- AlBAs2, (11-20) film, about 9 Å thick ({110} on the underlying cubic axes): DFT (PBE) unit-cell parameter a 6.440 Å, b 6.605 Å, average nearest-neighbor distance 2.167 Å, thickness between the outermost atoms 8.376 Å
- CaMgGe in F4̄3m, no. 216: DFT (PBE) unit-cell parameter a 6.793 Å, ρ_calc 2.903 g/cm³, average nearest-neighbor distance 2.941 Å, smallest interatomic separation 2.941 Å